Relaxed structures from a DFT study of interstitial O near the interface of monoclinic HfO2(001) on amorphous SiO2

They can include metastable forms and reference structures, such as a clean host or a free molecule. Learned potentials proposed many of the starting structures, and made any amorphous part.

A periodic cell (Hf50O179Si39, charge +2), relaxed in r2SCAN:
268
Lattice="11.4649 0 0 0.1224 11.5557 0 0 0 26.6217" pbc="T T T"
O 0.538 4.081 0.038
O 10.502 1.826 0.083
O 2.88 8.646 0.093
O 7.941 8.834 0.106
O 3.462 11.32 0.08
O 1.176 6.738 0.19
O 6.14 4.146 0.27
O 2.786 2.285 0.515
O 9.658 5.282 0.536
O 0.582 9.313 0.491
O 7.448 0.26 0.616
Hf 5.659 11.395 0.69
O 5.426 6.977 0.78
Hf 3.504 6.78 0.996
Hf 9.992 9.007 0.969
Hf 0.783 2.232 1.202
Hf 7.757 4.492 1.21
Hf 9.144 0.782 1.385
Hf 4.712 3.185 1.39
Hf 2.406 10.104 1.542
Hf 0.129 5.572 1.573
O 3.598 4.881 1.742
Hf 6.822 7.973 1.657
O 1.187 0.309 1.762
O 8.296 2.68 1.769
O 5.856 9.714 1.875
O 10.643 7.353 1.996
O 5.477 1.438 2.362
O 7.753 6.157 2.441
O 10.136 10.683 2.392
O 0.916 3.771 2.533
O 3.294 8.358 2.564
O 10.809 1.747 2.721
O 8.61 8.664 2.709
O 6.297 4.021 2.796
O 1.703 6.283 2.789
O 3.87 10.968 2.757
O 3.561 2.855 3.241
O 10.341 5.119 3.228
O 8.152 0.56 3.271
O 1.256 9.74 3.273
O 5.904 7.584 3.488
Hf 0.215 0.005 3.645
Hf 7.143 2.289 3.667
Hf 2.62 4.617 3.689
Hf 9.498 6.971 3.699
Hf 4.844 9.348 3.734
Hf 3.978 1.047 4.024
Hf 10.863 3.349 4.14
Hf 1.772 7.932 4.123
Hf 8.675 10.301 4.082
Hf 6.323 5.684 4.152
O 1.94 0.797 4.392
O 6.659 10.039 4.442
O 8.855 3.044 4.481
O 4.323 5.407 4.45
O 11.23 7.564 4.554
O 5.873 1.317 5.029
O 10.555 10.548 5.04
O 1.313 3.632 5.09
O 8.223 5.929 5.099
O 3.652 8.252 5.149
O 11.15 1.468 5.328
O 4.373 10.725 5.337
O 6.6 3.787 5.365
O 2.06 6.076 5.395
O 8.949 8.389 5.361
O 3.601 2.026 5.915
O 10.499 4.38 5.949
O 1.371 8.95 5.939
O 8.288 11.299 5.919
O 5.958 6.592 6.04
Hf 1.595 1.74 6.272
Hf 8.482 4.062 6.325
Hf 10.849 8.623 6.332
Hf 6.289 10.964 6.276
Hf 3.93 6.37 6.35
Hf 9.909 0.419 6.698
Hf 5.328 2.758 6.695
Hf 3.114 9.662 6.731
Hf 0.773 5.063 6.766
Hf 7.697 7.352 6.767
O 2.103 11.429 7.013
O 8.977 2.241 7.119
O 4.359 4.537 7.107
O 6.716 9.13 7.093
O 11.307 6.853 7.221
O 6.225 1.052 7.647
O 10.888 10.28 7.643
O 1.655 3.358 7.697
O 8.571 5.662 7.751
O 4 7.96 7.758
O 4.786 10.528 7.919
O 0.097 1.298 7.953
O 7.02 3.635 7.976
O 2.441 5.928 8.023
O 9.346 8.2 8.024
O 8.832 0.088 8.524
O 4.321 2.46 8.543
O 2.032 9.325 8.546
O 11.152 4.709 8.617
O 6.668 7.052 8.677
Hf 7.922 1.889 8.891
Hf 3.337 4.224 8.941
Hf 5.664 8.815 8.93
Hf 1.081 11.125 8.865
Hf 10.224 6.516 9.05
Hf 4.75 0.609 9.24
Hf 9.361 9.828 9.336
Hf 0.155 2.902 9.354
Hf 7.105 5.216 9.41
Hf 2.487 7.54 9.428
O 2.721 0.341 9.569
O 7.374 9.561 9.735
O 5.092 4.934 9.838
O 9.643 2.438 9.874
O 0.508 7.116 9.909
O 11.247 10.118 10.198
O 6.619 0.853 10.253
O 2.033 3.19 10.271
O 8.972 5.373 10.374
O 4.407 7.775 10.39
O 7.331 3.319 10.523
O 5.121 10.266 10.513
O 0.471 0.995 10.575
O 2.827 5.616 10.619
O 9.654 7.937 10.736
O 4.356 1.604 11.052
O 2.078 8.797 11.132
O 8.971 10.924 11.153
O 11.272 3.854 11.272
Hf 2.386 1.285 11.409
O 6.717 6.14 11.51
Hf 9.22 3.654 11.574
Hf 4.716 5.946 11.617
Hf 7.029 10.485 11.613
Hf 11.527 8.274 11.692
Hf 6.156 2.221 11.796
Hf 10.725 11.523 11.807
Hf 3.848 9.499 11.894
Hf 1.569 4.609 11.997
O 2.769 11.097 12.202
Hf 8.372 7.061 12.403
O 7.453 8.787 12.406
O 5.017 3.895 12.465
O 1.457 6.916 12.523
O 11.093 9.893 12.734
O 9.66 1.584 12.808
O 2.557 2.92 12.809
O 7.198 0.661 12.877
O 7.667 3.056 13.029
O 3.996 7.75 12.985
O 9.386 4.974 13.057
O 5.302 10.58 13.105
O 10.468 7.14 13.198
O 0.79 0.743 13.288
O 3.277 5.434 13.261
Si 4.003 3.162 13.541
O 4.802 1.665 13.585
O 0.523 4.921 13.638
Si 2.705 6.928 13.582
Si 8.265 1.673 13.655
Si 10.582 5.64 13.944
Si 4.962 0.134 14.28
O 0.348 1.64 14.341
O 8.035 6.884 14.359
O 1.518 10.072 14.456
Si 0.726 11.507 14.858
O 2.237 7.519 15.004
O 3.874 3.563 15.052
O 3.764 11.372 15.115
O 10.662 11.067 15.178
O 8.185 1.645 15.269
O 6.11 0.218 15.393
O 10.391 5.361 15.523
O 8.985 9.038 15.486
Si 1.619 8.908 15.594
Si 8.213 7.626 15.775
O 0.099 8.733 16.096
Si 10.289 9.755 16.081
O 1.407 0.342 16.22
Si 6.874 1.364 16.244
O 5.988 2.727 16.39
O 6.768 7.862 16.422
Si 4.605 3.587 16.49
Si 2.947 11.141 16.494
O 2.629 9.553 16.706
O 4.793 5.156 16.799
O 9.028 6.863 16.976
Si 10.257 5.821 17.079
O 3.543 2.94 17.504
O 0.176 6.523 17.527
O 10.023 10.25 17.57
O 3.532 0.296 17.745
O 7.191 0.778 17.709
O 4.601 7.706 17.694
Si 6.111 8.312 17.817
O 6.361 9.896 17.91
Si 4.223 6.146 17.96
O 2.64 5.998 18.131
O 10.013 4.672 18.231
Si 3.131 1.716 18.461
O 1.555 1.724 18.761
Si 1.208 6.367 18.758
Si 7.018 11.106 18.764
Si 10.012 10.604 19.133
O 6.7 7.673 19.2
O 4.995 5.651 19.289
O 10.768 0.373 19.385
O 8.434 10.777 19.498
O 1.297 7.741 19.584
Si 10.723 4.379 19.699
O 0.665 5.184 19.716
O 4.018 1.853 19.788
Si 0.388 1.468 19.859
O 5.893 11.415 19.873
O 11.013 2.829 19.993
O 10.718 9.409 19.973
Si 6.174 6.419 20.076
O 7.409 5.434 20.35
Si 0.715 8.925 20.491
O 1.809 10.133 20.459
Si 4.816 0.821 20.739
O 9.828 4.873 20.959
O 1.137 0.994 21.238
O 5.505 6.818 21.511
O 3.652 0.021 21.571
O 5.867 1.675 21.608
Si 8.358 5.002 21.581
Si 2.177 11.243 21.596
O 5.248 4.18 22.005
O 0.563 8.457 22.043
O 7.787 3.579 22.174
Si 6.285 2.997 22.407
Si 5.052 5.687 22.575
O 8.308 6.165 22.74
O 1.706 10.602 23.036
O 3.555 5.826 23.112
Si 0.751 9.312 23.396
O 5.991 5.808 23.893
O 6.103 2.528 23.96
Si 7.384 6.579 24.018
O 10.778 9.769 23.969
O 10.144 0.676 24.311
O 1.693 4.702 24.348
O 7.106 8.147 24.27
O 11.247 2.972 24.396
O 8.278 10.401 24.487
O 3.565 1.437 24.593
Si 3.206 5.176 24.555
O 1.353 8.382 24.578
O 10.684 5.482 24.749
Si 9.81 10.747 24.783
Si 4.828 2.452 24.917
O 4.115 3.895 24.973
Si 0.321 4.35 25.046
Si 11.103 1.597 25.18
Si 7.276 9.403 25.285
O 8.117 6.012 25.366
O 1.14 1.064 25.657
O 3.41 6.224 25.73
O 5.953 10.203 25.723
Si 9.677 6.196 25.782
Si 2.769 1.09 25.964
O 10.136 7.706 26.006
Si 1.388 8.223 26.171
O 5.228 1.835 26.39
O 9.952 10.762 26.416

A periodic cell (Hf50O179Si39, charge +2), relaxed in r2SCAN:
268
Lattice="11.4649 0 0 0.1224 11.5557 0 0 0 26.6217" pbc="T T T"
O 10.507 1.833 0.122
O 0.553 4.07 0.059
O 2.911 8.625 0.105
O 7.965 8.833 0.124
O 3.463 11.308 0.098
O 1.193 6.726 0.207
O 6.183 4.137 0.311
O 2.811 2.283 0.524
O 9.675 5.293 0.541
O 0.62 9.305 0.517
O 7.477 0.252 0.644
Hf 5.706 11.394 0.674
O 5.491 6.993 0.781
Hf 3.577 6.766 0.954
Hf 10.029 9.007 0.977
Hf 0.808 2.225 1.22
Hf 7.792 4.484 1.241
Hf 9.155 0.774 1.411
Hf 4.751 3.173 1.37
Hf 2.436 10.089 1.549
Hf 0.163 5.574 1.574
Hf 6.859 7.985 1.677
O 1.22 0.304 1.796
O 8.345 2.684 1.839
O 3.644 4.882 1.766
O 5.885 9.721 1.903
O 10.671 7.349 2.021
O 5.51 1.449 2.378
O 10.17 10.685 2.437
O 0.946 3.769 2.549
O 7.787 6.161 2.472
O 3.328 8.354 2.586
O 8.65 8.669 2.737
O 10.851 1.741 2.758
O 6.335 4.021 2.836
O 1.715 6.27 2.823
O 3.889 10.964 2.787
O 3.57 2.837 3.239
O 10.352 5.099 3.239
O 8.176 0.547 3.308
O 1.276 9.723 3.285
O 5.935 7.579 3.519
Hf 7.18 2.286 3.682
Hf 2.66 4.607 3.68
Hf 9.532 6.96 3.702
Hf 4.877 9.344 3.743
Hf 0.371 11.546 3.657
Hf 4.016 1.045 4.024
Hf 10.896 3.345 4.148
Hf 1.814 7.925 4.12
Hf 8.718 10.296 4.109
Hf 6.359 5.682 4.163
O 1.978 0.769 4.433
O 4.359 5.385 4.485
O 6.705 10.036 4.473
O 8.897 2.998 4.556
O 11.268 7.54 4.586
O 5.905 1.302 5.057
O 1.343 3.619 5.109
O 8.258 5.912 5.128
O 10.6 10.529 5.103
O 3.688 8.232 5.175
O 11.183 1.45 5.361
O 6.644 3.771 5.403
O 2.099 6.065 5.42
O 8.988 8.377 5.379
O 4.41 10.709 5.359
O 3.639 2.039 5.921
O 1.409 8.972 5.934
O 10.537 4.395 5.962
O 8.338 11.31 5.973
O 5.995 6.579 6.069
Hf 1.637 1.724 6.273
Hf 8.528 4.046 6.347
Hf 10.9 8.616 6.328
Hf 6.33 10.958 6.287
Hf 3.971 6.353 6.359
Hf 9.97 0.407 6.745
Hf 5.364 2.744 6.709
Hf 3.156 9.639 6.739
Hf 0.817 5.057 6.758
Hf 7.736 7.34 6.763
O 4.415 4.529 7.147
O 6.748 9.108 7.096
O 2.183 11.431 7.08
O 9.095 2.263 7.252
O 11.371 6.853 7.255
O 6.301 1.055 7.688
O 1.69 3.358 7.717
O 10.942 10.246 7.74
O 8.62 5.66 7.776
O 4.053 7.952 7.79
O 4.84 10.524 7.931
O 0.155 1.278 7.959
O 7.072 3.621 8.013
O 2.487 5.919 8.048
O 9.388 8.193 8.019
O 4.324 2.42 8.547
O 2.038 9.269 8.529
O 8.907 0.068 8.6
O 11.156 4.691 8.617
O 6.726 7.043 8.712
Hf 7.943 1.848 8.917
Hf 5.732 8.81 8.937
Hf 1.16 11.083 8.886
Hf 3.391 4.216 8.965
Hf 10.257 6.499 9.024
Hf 4.767 0.59 9.263
Hf 0.255 2.909 9.332
Hf 7.151 5.211 9.43
Hf 2.587 7.526 9.438
Hf 9.447 9.763 9.366
O 2.796 0.182 9.685
O 7.444 9.611 9.698
O 5.163 4.874 9.885
O 0.558 7.111 9.957
O 9.722 2.126 10.182
O 6.627 0.837 10.278
O 2.068 3.207 10.282
O 0.623 1.068 10.437
O 9.023 5.379 10.39
O 4.472 7.737 10.414
O 7.432 3.281 10.535
O 5.161 10.228 10.52
O 11.262 10.223 10.455
O 2.897 5.599 10.622
O 9.729 7.955 10.68
O 4.366 1.607 11.066
O 2.137 8.861 11.107
O 8.945 11.013 11.134
O 11.267 3.859 11.238
Hf 10.483 0.57 11.522
Hf 2.419 1.176 11.5
Hf 9.224 3.719 11.649
Hf 4.767 5.907 11.648
O 6.782 6.091 11.568
Hf 0.212 8.224 11.628
Hf 6.991 10.507 11.604
Hf 6.159 2.243 11.8
Hf 3.88 9.462 11.918
Hf 1.586 4.58 12.006
O 7.41 8.751 12.257
Hf 8.445 7.107 12.42
O 3.011 11.124 12.416
O 4.985 3.842 12.491
O 1.512 6.832 12.467
O 2.528 2.853 12.829
O 10.014 9.271 12.83
O 9.653 10.484 12.83
O 0.496 0.504 12.923
O 7.234 0.739 12.88
O 9.623 1.838 12.928
O 3.999 7.726 13.033
O 7.545 3.16 13.098
O 10.593 7.039 13.103
O 5.475 10.533 13.076
O 9.363 4.982 13.159
O 3.304 5.381 13.268
O 4.748 1.581 13.609
Si 3.975 3.087 13.558
O 0.512 4.75 13.641
Si 2.709 6.863 13.561
Si 8.19 1.807 13.727
Si 10.658 5.596 13.958
O 1.24 9.686 14.007
Si 4.999 0.04 14.253
Si 0.673 11.242 14.306
O 8.149 7.081 14.368
O 2.132 7.373 14.984
O 3.889 10.907 15
O 10.664 11.018 14.976
O 3.835 3.503 15.062
O 8.125 1.722 15.335
O 6.077 0.25 15.415
O 1.481 0.389 15.423
Si 1.375 8.745 15.388
O 10.495 5.486 15.556
O 8.783 9.257 15.726
Si 8.181 7.729 15.836
O 11.308 8.614 15.853
Si 10.24 9.84 16.05
Si 2.795 11.095 16.154
Si 6.813 1.386 16.295
O 6.692 7.785 16.423
O 5.906 2.722 16.48
Si 4.516 3.575 16.519
O 2.214 9.607 16.473
O 4.714 5.148 16.789
O 9.027 6.944 16.99
Si 10.28 5.931 17.104
O 3.276 0.302 17.413
O 3.415 2.95 17.509
O 10.361 10.466 17.508
O 0.141 6.694 17.628
O 7.152 0.764 17.738
O 4.499 7.718 17.654
Si 6.014 8.309 17.786
O 6.269 9.896 17.826
Si 4.157 6.149 17.944
O 2.58 5.972 18.111
O 10.045 4.736 18.21
Si 2.999 1.626 18.326
O 1.439 1.61 18.7
Si 7.007 11.03 18.722
Si 1.208 6.424 18.812
Si 10.077 10.596 19.097
O 6.601 7.717 19.186
O 4.944 5.678 19.271
O 8.464 10.603 19.306
O 10.667 0.392 19.595
O 3.976 1.59 19.585
Si 10.716 4.421 19.693
O 1.432 7.766 19.66
O 0.642 5.247 19.757
Si 0.355 1.478 19.905
O 10.782 9.36 19.874
O 5.959 11.294 19.919
O 11.038 2.875 19.976
Si 6.117 6.449 20.069
O 7.369 5.48 20.32
Si 0.762 8.953 20.504
O 1.809 10.2 20.472
Si 4.821 0.748 20.668
O 9.782 4.883 20.927
O 1.187 1.063 21.255
O 5.825 1.749 21.424
O 5.461 6.84 21.507
O 3.681 0.026 21.597
Si 8.315 5.021 21.55
Si 2.196 11.289 21.626
O 5.213 4.206 21.983
O 7.739 3.594 22.126
O 0.564 8.512 22.054
Si 6.237 3 22.335
Si 5.035 5.705 22.58
O 8.296 6.179 22.709
O 3.545 5.829 23.129
O 1.716 10.639 23.056
Si 0.767 9.342 23.425
O 6.05 2.433 23.854
O 6.003 5.815 23.876
Si 7.398 6.582 24.01
O 10.795 9.789 23.997
O 10.14 0.686 24.347
O 7.128 8.148 24.276
O 11.236 2.975 24.425
O 1.731 4.644 24.374
O 8.295 10.403 24.52
O 3.535 1.409 24.587
Si 3.238 5.148 24.571
O 1.373 8.4 24.596
O 10.733 5.498 24.765
Si 9.822 10.754 24.824
Si 4.823 2.401 24.881
O 4.167 3.866 24.949
Si 0.346 4.345 25.066
Si 11.1 1.605 25.216
O 8.156 6.008 25.336
Si 7.292 9.395 25.303
O 1.137 1.072 25.7
O 3.472 6.187 25.733
O 5.959 10.178 25.734
Si 9.704 6.203 25.783
Si 2.776 1.079 25.98
O 10.159 7.713 26.024
Si 1.411 8.208 26.192
O 5.242 1.804 26.358
O 9.99 10.764 26.451

A periodic cell (Hf50O179Si39, charge +2), relaxed in r2SCAN:
268
Lattice="11.4649 0 0 0.1224 11.5557 0 0 0 26.6217" pbc="T T T"
O 0.536 4.084 0.048
O 10.501 1.828 0.096
O 2.88 8.646 0.104
O 7.939 8.834 0.116
O 3.461 11.324 0.087
O 1.169 6.744 0.19
O 6.146 4.148 0.283
O 2.788 2.288 0.522
O 9.652 5.286 0.538
O 0.581 9.317 0.494
O 7.446 0.257 0.634
Hf 5.655 11.396 0.706
O 5.422 6.978 0.792
Hf 3.501 6.78 1.012
Hf 9.992 9.007 0.978
Hf 0.785 2.232 1.212
Hf 7.762 4.487 1.226
Hf 9.145 0.78 1.398
Hf 4.716 3.184 1.395
Hf 0.129 5.573 1.579
Hf 2.406 10.105 1.55
Hf 6.822 7.97 1.669
O 1.191 0.311 1.774
O 8.297 2.675 1.783
O 3.605 4.88 1.755
O 5.856 9.709 1.885
O 10.644 7.353 2.005
O 5.479 1.437 2.37
O 10.136 10.68 2.402
O 0.917 3.77 2.542
O 7.754 6.153 2.455
O 3.295 8.357 2.576
O 10.811 1.744 2.731
O 8.611 8.66 2.72
O 6.298 4.016 2.81
O 1.708 6.28 2.792
O 3.874 10.967 2.762
O 3.556 2.847 3.246
O 10.341 5.115 3.233
O 8.155 0.557 3.287
O 1.252 9.734 3.274
O 5.903 7.576 3.502
Hf 0.213 -0.001 3.655
Hf 7.143 2.285 3.682
Hf 2.622 4.611 3.698
Hf 9.5 6.966 3.708
Hf 4.845 9.343 3.746
Hf 3.977 1.042 4.036
Hf 1.776 7.93 4.132
Hf 8.674 10.296 4.094
Hf 10.864 3.345 4.15
Hf 6.325 5.676 4.166
O 1.941 0.781 4.41
O 6.659 10.035 4.449
O 8.856 3.044 4.488
O 4.326 5.392 4.469
O 11.235 7.55 4.565
O 5.872 1.306 5.04
O 1.316 3.626 5.102
O 8.228 5.92 5.112
O 10.555 10.543 5.052
O 3.656 8.239 5.165
O 11.15 1.463 5.332
O 4.372 10.717 5.343
O 6.599 3.772 5.38
O 2.065 6.071 5.407
O 8.956 8.378 5.371
O 3.601 2.028 5.922
O 1.371 8.964 5.93
O 8.285 11.285 5.936
O 10.503 4.37 5.963
O 5.965 6.574 6.058
Hf 1.593 1.734 6.284
Hf 8.483 4.048 6.339
Hf 10.855 8.616 6.34
Hf 6.284 10.96 6.286
Hf 3.937 6.353 6.367
Hf 9.908 0.412 6.709
Hf 5.326 2.742 6.716
Hf 3.115 9.646 6.746
Hf 0.776 5.061 6.777
Hf 7.715 7.331 6.778
O 2.137 11.434 7.042
O 8.962 2.224 7.119
O 4.36 4.521 7.136
O 6.718 9.11 7.083
O 11.323 6.854 7.236
O 6.215 1.04 7.662
O 1.656 3.353 7.716
O 10.891 10.269 7.658
O 8.589 5.643 7.767
O 4.014 7.944 7.778
O 0.101 1.29 7.942
O 4.788 10.517 7.923
O 7.018 3.622 7.989
O 2.449 5.917 8.039
O 9.357 8.19 8.036
O 8.85 0.085 8.542
O 2.024 9.295 8.533
O 4.294 2.426 8.566
O 11.164 4.717 8.626
O 6.685 7.028 8.687
Hf 7.905 1.867 8.899
Hf 5.7 8.802 8.911
Hf 1.083 11.106 8.87
Hf 3.326 4.204 8.96
Hf 10.234 6.514 9.068
Hf 4.709 0.579 9.278
Hf 0.131 2.897 9.353
Hf 7.113 5.192 9.428
Hf 2.503 7.532 9.439
Hf 9.405 9.824 9.361
O 2.7 0.281 9.654
O 7.41 9.558 9.703
O 9.626 2.464 9.846
O 5.1 4.874 9.848
O 0.542 7.109 9.929
O 11.293 10.102 10.23
O 6.586 0.825 10.26
O 2.023 3.14 10.308
O 8.972 5.379 10.4
O 4.471 7.717 10.411
O 0.426 0.994 10.534
O 7.327 3.278 10.539
O 5.145 10.208 10.492
O 2.84 5.582 10.642
O 9.69 7.922 10.744
O 4.307 1.551 11.112
O 2.192 8.793 11.15
O 8.988 10.909 11.164
O 11.255 3.849 11.264
Hf 2.277 1.351 11.451
O 6.724 6.069 11.521
Hf 9.21 3.618 11.595
Hf 7.058 10.476 11.584
Hf 4.733 5.819 11.652
Hf 0.126 8.231 11.727
Hf 6.136 2.177 11.818
Hf 4.006 9.222 11.86
Hf 10.765 11.524 11.852
Hf 1.533 4.614 12.058
O 2.804 10.921 12.148
O 7.395 8.715 12.309
Hf 8.403 7.02 12.359
O 5.013 3.847 12.49
O 1.495 6.865 12.598
O 11.04 9.817 12.732
O 9.641 1.649 12.775
O 2.547 2.931 12.839
O 7.225 0.649 12.859
O 7.615 3.057 13.049
O 4.096 7.583 13.035
O 3.067 0.257 13.095
O 9.324 4.958 13.085
O 5.354 10.519 13.056
O 0.677 0.673 13.159
O 10.491 7.065 13.157
O 3.269 5.333 13.307
Si 3.993 3.13 13.581
Si 2.74 6.835 13.634
O 4.853 1.657 13.684
Si 8.26 1.687 13.65
O 0.449 4.786 13.669
Si 10.56 5.589 13.958
Si 4.989 0.039 14.276
O 8.078 6.986 14.335
O 1.643 9.881 14.284
Si 0.86 11.345 14.515
O 3.852 3.54 15.088
O 2.332 7.437 15.073
O 10.817 11.065 15.078
O 6.209 0.216 15.315
O 8.233 1.67 15.267
O 4.038 10.961 15.285
O 10.364 5.394 15.546
Si 1.595 8.815 15.537
O 8.938 9.177 15.503
O 1.596 0.455 15.731
Si 8.219 7.725 15.759
O 11.493 8.631 15.854
Si 10.344 9.79 15.988
Si 6.902 1.364 16.21
O 5.994 2.711 16.382
O 6.756 7.893 16.392
Si 2.908 11.113 16.413
Si 4.614 3.571 16.507
O 2.358 9.605 16.737
O 4.809 5.144 16.805
O 9.044 6.972 16.959
Si 10.241 5.892 17.086
O 3.551 2.944 17.529
O 0.16 6.59 17.549
O 10.25 10.286 17.5
O 4.564 7.708 17.635
O 3.37 0.295 17.706
O 7.2 0.774 17.678
Si 6.066 8.331 17.776
Si 4.203 6.148 17.935
O 6.284 9.919 17.871
O 2.619 5.984 18.093
O 9.982 4.74 18.233
Si 3.064 1.717 18.44
O 1.484 1.778 18.723
Si 7.016 11.093 18.713
Si 1.208 6.374 18.758
Si 10.059 10.584 19.067
O 6.647 7.706 19.171
O 4.955 5.689 19.288
O 10.736 0.382 19.42
O 8.459 10.688 19.353
O 1.345 7.726 19.616
Si 10.696 4.407 19.69
O 0.654 5.183 19.7
O 3.963 1.793 19.762
Si 0.353 1.494 19.855
O 10.744 9.387 19.923
O 5.938 11.429 19.866
O 10.963 2.85 19.991
Si 6.14 6.457 20.065
O 7.384 5.481 20.336
Si 0.732 8.924 20.484
O 1.812 10.143 20.451
Si 4.813 0.809 20.715
O 9.805 4.909 20.949
O 1.154 1.017 21.207
O 5.481 6.847 21.509
O 3.665 0.003 21.568
O 5.837 1.708 21.572
Si 8.332 5.034 21.564
Si 2.18 11.258 21.582
O 5.221 4.207 21.997
O 0.556 8.478 22.04
O 7.757 3.608 22.149
Si 6.258 3.019 22.385
Si 5.035 5.713 22.573
O 8.293 6.19 22.73
O 1.694 10.627 23.025
O 3.544 5.848 23.127
Si 0.751 9.331 23.394
O 6.087 2.532 23.937
O 5.983 5.824 23.886
Si 7.377 6.592 24.016
O 10.778 9.776 23.979
O 10.141 0.68 24.324
O 7.097 8.158 24.279
O 11.241 2.976 24.408
O 1.695 4.695 24.358
O 8.277 10.405 24.499
O 3.56 1.443 24.597
Si 3.205 5.18 24.564
O 1.36 8.404 24.578
O 10.688 5.488 24.756
Si 9.808 10.751 24.793
Si 4.828 2.456 24.914
O 4.121 3.902 24.978
Si 0.32 4.353 25.055
Si 11.1 1.6 25.192
Si 7.273 9.409 25.297
O 8.118 6.019 25.356
O 1.138 1.069 25.669
O 3.402 6.221 25.746
O 5.952 10.21 25.736
Si 9.673 6.2 25.783
Si 2.77 1.095 25.971
O 10.132 7.71 26.013
Si 1.39 8.23 26.171
O 5.232 1.838 26.388
O 9.949 10.764 26.427
